Simulation summary

r2SCAN+rVV10 predicts that the reaction Al(NH3)* + NH3(g) → Al(NH3)2* at a top Al atom (originally bonded to 6 F) on α-AlF3(01-12) at its sixfold-coordinated site (1.92 nm² slab cell) (remark: not checked against measurements; a state may be metastable) has a reaction energy for uptake of the ligand of -0.04 eV.